Relaxed structures from a DFT study of ZnEt2 adsorbed on bare rutile GeO2(110)

They can include metastable forms and reference structures, such as a clean host or a free molecule. Learned potentials proposed many of the starting structures, and made any amorphous part.

A slab (C4Ge48H10O96Zn), relaxed in r2SCAN+rVV10 with the first 72 atoms held:
159
Lattice="10.6193 0 0 3.3333 10.0826 0 0 0 36" pbc="T T F"
O 6.471 0.84 5
O 8.796 2.521 5
O 11.121 4.201 5
O 2.828 5.881 5
O 5.153 7.562 5
O 7.479 9.242 5
Ge 5.308 0 6.067
Ge 7.633 1.681 6.067
Ge 9.959 3.361 6.067
Ge 12.284 5.041 6.067
Ge 3.99 6.722 6.067
Ge 6.316 8.402 6.067
O 8.778 0.096 6.162
O 4.163 1.584 6.163
O 11.103 1.776 6.162
O 6.489 3.264 6.163
O 2.809 3.457 6.162
O 8.814 4.944 6.163
O 5.135 5.137 6.162
O 11.139 6.625 6.163
O 7.46 6.818 6.162
O 2.846 8.305 6.163
O 9.786 8.498 6.162
O 5.171 9.986 6.163
Ge 10.618 0 6.459
Ge 2.324 1.68 6.459
Ge 4.649 3.361 6.459
Ge 6.975 5.041 6.459
Ge 9.3 6.722 6.459
Ge 11.626 8.402 6.459
O 6.47 0.84 7.44
O 8.796 2.52 7.44
O 11.121 4.2 7.44
O 2.827 5.881 7.44
O 5.153 7.561 7.44
O 7.478 9.242 7.44
O 10.617 0 8.256
O 2.323 1.68 8.256
O 4.649 3.361 8.256
O 6.974 5.041 8.256
O 9.299 6.722 8.256
O 11.625 8.402 8.256
Ge 6.47 0.84 9.282
Ge 8.795 2.52 9.282
Ge 11.121 4.2 9.282
Ge 2.827 5.881 9.282
Ge 5.152 7.561 9.282
Ge 7.478 9.242 9.282
O 8.347 0.692 9.391
O 4.593 0.988 9.39
O 10.672 2.372 9.391
O 6.918 2.668 9.39
O 2.378 4.053 9.391
O 9.244 4.349 9.39
O 4.704 5.733 9.391
O 11.569 6.029 9.39
O 7.029 7.413 9.391
O 3.276 7.71 9.39
O 9.355 9.094 9.391
O 5.601 9.39 9.39
Ge 1.161 0.84 9.512
Ge 3.486 2.52 9.512
Ge 5.811 4.201 9.512
Ge 8.137 5.881 9.512
Ge 10.462 7.562 9.512
Ge 12.788 9.242 9.512
O 10.617 -0.001 10.677
O 2.323 1.68 10.677
O 4.649 3.36 10.677
O 6.974 5.041 10.677
O 9.3 6.721 10.677
O 11.625 8.402 10.677
O 8.796 2.519 11.225
O 2.82 5.881 11.248
O 7.486 9.242 11.249
O 6.495 0.854 11.262
O 11.095 4.188 11.261
O 5.151 7.563 11.254
Ge 5.322 0.018 12.395
Ge 12.268 5.023 12.393
Ge 3.989 6.716 12.413
Ge 6.316 8.406 12.413
O 8.75 0.124 12.545
O 4.199 1.535 12.539
Ge 7.677 1.718 12.475
O 11.082 1.811 12.545
O 6.508 3.23 12.544
Ge 9.912 3.323 12.477
O 2.773 3.505 12.54
O 8.839 4.913 12.541
O 5.093 5.196 12.545
O 7.416 6.876 12.54
O 2.885 8.246 12.545
O 5.211 9.927 12.543
Ge 10.616 0.004 12.646
Ge 2.324 1.677 12.642
Ge 4.648 3.363 12.642
O 11.173 6.581 12.551
Ge 9.29 6.718 12.6
Ge 11.633 8.404 12.604
O 9.754 8.546 12.552
Ge 6.974 5.036 12.654
O 6.466 0.837 13.661
O 8.794 2.518 13.688
O 11.126 4.206 13.658
O 2.825 5.877 13.664
O 5.151 7.562 13.681
O 7.479 9.247 13.665
O 2.337 1.673 14.497
O 4.64 3.363 14.497
O 6.96 5.065 14.508
O 9.278 6.718 14.47
O 11.641 8.406 14.493
O 3.344 10.058 14.501
Ge 6.482 0.856 15.434
Ge 11.108 4.185 15.433
Ge 2.829 5.873 15.449
Ge 5.153 7.562 15.469
Ge 7.474 9.248 15.451
O 10.666 2.433 15.745
O 11.602 5.99 15.726
Ge 10.443 7.558 15.659
O 9.323 9.134 15.718
O 8.271 0.677 15.813
Ge 1.153 0.868 15.85
O 4.638 0.924 15.786
O 6.93 2.599 15.774
O 2.332 4.114 15.782
O 9.315 4.352 15.783
O 4.666 5.797 15.784
O 7.01 7.464 15.791
O 3.288 7.662 15.793
O 5.634 9.331 15.781
Ge 12.792 9.271 15.831
Ge 3.488 2.521 15.868
Ge 5.825 4.174 15.853
Ge 8.143 5.856 15.856
Ge 8.802 2.521 16.182
O 10.591 0.022 16.941
O 2.332 1.668 16.943
O 4.638 3.378 16.942
O 6.999 5.018 16.949
O 9.361 6.783 16.921
O 11.562 8.327 16.935
C 8.833 2.547 18.127
H 8.845 1.5 18.434
H 10.973 2.836 18.422
H 7.886 3.002 18.422
H 10.027 4.347 18.375
Zn 10.709 7.525 18.451
C 10.025 3.302 18.701
H 8.493 5.845 19.612
H 9.972 3.313 19.792
C 10.275 6.954 20.234
H 8.152 7.462 20.198
C 8.793 6.592 20.35
H 10.908 6.089 20.453
H 10.553 7.732 20.948
H 8.564 6.189 21.341

The free adsorbate (C4H10Zn), relaxed in r2SCAN+rVV10:
15
C4H10Zn
Zn -0.166 -0.304 0.24
C 2.541 -1.193 -0.401
C 1.062 -1.583 -0.525
H 3.2 -1.943 -0.85
H 2.753 -0.243 -0.896
H 2.846 -1.083 0.642
H 0.893 -2.554 -0.046
H 0.8 -1.728 -1.579
C -2.263 1.715 -0.021
C -1.378 0.991 1.001
H -2.898 1.018 -0.573
H -2.927 2.442 0.457
H -1.671 2.259 -0.759
H -0.788 1.721 1.567
H -2.004 0.484 1.744
